Computed values

When a Zn atom (neighbours O at 1.91, 1.97, 2.02 and 2.16 Å; nearest metal Zn at 2.77 Å) in amorphous GaZnO_x (Ga/Zn = 1/5) (sample 3, generated by quenching, no defect introduced) is calculated with r2SCAN (remark: not checked against measurements; a learned potential made the glass), the ΔE$_B$(Zn 1s, initial state) with respect to the pristine-film Zn average is -0.30 eV.

We ran r2SCAN on a Zn atom (bonded to 4 O; 2.72 Å from the defect) at an O vacancy (charge 0; the missing O was bonded to 1 Ga and 3 Zn; nearest metals Zn at 1.4 Å, Ga at 1.7 Å, Zn at 2.5 Å, Zn at 2.7 Å and Zn at 2.8 Å) in amorphous GaZnO_x (Ga/Zn = 1/2) (remark: not checked against measurements; a learned potential made the glass; with the core hole its sign may differ) and found that its ΔE$_B$(Zn 1s, initial state) with respect to the pristine-film Zn average is 0.38 eV and its Zn 1s BE shift (initial state only, same atom, defective minus pristine) is 0.49 eV.

We ran r2SCAN on a Zn atom (bonded to 4 O; 3.08 Å from the defect) at an O vacancy holding two H (charge 0; as two H on metals; the missing O was bonded to 1 In and 3 Zn; nearest metals Zn at 1.8 Å, In at 1.8 Å, Zn at 2.2 Å, Zn at 2.7 Å and In at 3.2 Å) in amorphous InZnO_x (In/Zn = 1/2) (remark: not checked against measurements; a learned potential made the glass; with the core hole its sign may differ) and found that its ΔE$_B$(Zn 1s, initial state) with respect to the pristine-film Zn average is -0.25 eV and its Zn 1s BE shift (initial state only, same atom, defective minus pristine) is 0.02 eV.